r2SCAN ΔSCF on r2SCAN+rVV10 geometries run on fluorinated ZnO(10-10) (wurtzite) with F at 11.9 per nm², surface Zn atom (bonded to 3 F and O, and to Cl of the adsorbate; 1.3 Å below the adsorbate-free surface's top heavy atom) beside reacted TaCl5 (split into Cl4Ta (on F, O and Zn) and Cl (on Zn)), surface coverage 0.75 nm⁻² (remark: its lab check passed, but had no case like this; the surface is metastable, as it has a lower form; its calibration, in a metal, may not carry over; other products may be lower) finished: Zn 2p3/2 core-level binding energy (CLBE, from the surface's pre-adsorption vacuum level, aligned to one measured peak) = 1028.53 eV